First-principles data

| Formula | Space group | System | measured | Theory | Remark | E_vac − E_CBM [eV] |
|---|---|---|---|---|---|---|
| wurtzite aluminium nitride (10-10) | P63mc, No. 186 | 10.8 Å film | AlN (P63mc): electron affinity = 1.9 eV | r2SCAN meta-GGA | - | 2.69 |
| GeBi2Te4 | - | sheet | - | DFT-LDA | - | 4.45 |
| HfSSe | - | neutral V_Hf in a sheet, 36-atom cell | - | WC | doubtful | 6.01 |
| rhombohedral BiSbSeTe2 | R3m, No. 160 | sheet, 1 layer | - | PBEsol+D3(BJ) | doubtful | 4.61 |